Formula & Space group & Case & Theory & Remark & Result \\
\hline
m-HfO₂ & - & P_O, O site surrounded by 3 Hf atoms averaging 2.08 Å away, m_tot(q = +5) = 0 μB, m_tot(q = +4) = 1 μB, q = +4 not in its ground-state configuration & r²SCAN & it has rearranged away from the named sites; one charge is never the lowest (negative U); such values missed their lab check & luminescence band width at 0 K for capture of an electron by the defect with charge +5 0.44 eV \\
monoclinic ZrO₂ & - & Os_Zr, spin-polarized, total moment 2 μB at charge state +2 and 3 μB at charge state +1 & r²SCAN & a lower electronic state was found; such values missed their lab check & luminescence band width at 0 K for capture of an electron by the defect with charge +2 0.54 eV \\
beta-Si₃N₄ & - & Nᵢ, net spin moment: 1 μB for charge 0, 0 μB for charge -1, metastable defect configuration for charge 0 & DD-r²SCAN & such values missed their lab check & luminescence band width at 0 K for capture of an electron by the defect with charge 0 0.70 eV; full width at half maximum of the emission band at 0 K for hole capture at charge -1 0.65 eV \\
diamond cubic Si & Fd-3m, cubic & S_Si-Nᵢ complex, spin-polarized, total moment 0 μB at charge state +1 and 1 μB at charge state 0 & DD-r²SCAN & depends on the cell's size; such values missed their lab check & luminescence band width at 0 K for capture of an electron by the defect with charge +1 0.06 eV; full width at half maximum of the emission band at 0 K for hole capture at charge 0 0.08 eV \\
alpha-quartz SiO2 & P3221 & vacancy of O next to a vacancy of Si, net spin 1 μB at charge -1 and 0 μB at charge -2 & r²SCAN & it has rearranged away from the named sites; such values missed their lab check & luminescence band width at 0 K for capture of an electron by the defect with charge -1 0.67 eV; full width at half maximum of the emission band at 0 K for hole capture at charge -2 0.55 eV \\
4H-SiC & - & Cu_Si, Si(h) site, total magnetization 2 μ_B (q = -1) and 1 μ_B (q = -2) & HISS & such values missed their lab check & luminescence band width at 0 K for capture of an electron by the defect with charge -1 0.35 eV; full width at half maximum of the emission band at 0 K for hole capture at charge -2 0.35 eV \\
zinc-blende SiGe & F-43m & Se on Si's site, an ordered alloy, net spin 0 μB at charge +2 and 1 μB at charge +1 & HISS & such values missed their lab check & luminescence band width at 0 K for capture of an electron by the defect with charge +2 0.07 eV; full width at half maximum of the emission band at 0 K for hole capture at charge +1 0.07 eV \\
C & Fd-3m, cubic & Be_C, spin-polarized, total moment 1 μB at charge state -1 and 0 μB at charge state -2 & DD-r²SCAN & such values missed their lab check & luminescence band width at 0 K for capture of an electron by the defect with charge -1 0.51 eV; full width at half maximum of the emission band at 0 K for hole capture at charge -2 0.45 eV \\
hexagonal GaN & - & Sc_Ga-V_Ga complex, spin-polarized, total moment 3 μB at charge state 0 and 2 μB at charge state -1 & r²SCAN & the spin is unsure; such values missed their lab check & luminescence band width at 0 K for capture of an electron by the defect with charge 0 0.32 eV; full width at half maximum of the emission band at 0 K for hole capture at charge -1 0.33 eV \\
diamond-cubic Ge & Fd-3m & Sb on Ge's site next to a vacancy of Ge, net spin 2 μB at charge -1 and 1 μB at charge -2 & DD-r²SCAN & the spin is unsure; depends on the cell's size; such values missed their lab check & luminescence band width at 0 K for capture of an electron by the defect with charge -1 0.06 eV; full width at half maximum of the emission band at 0 K for hole capture at charge -2 0.04 eV \\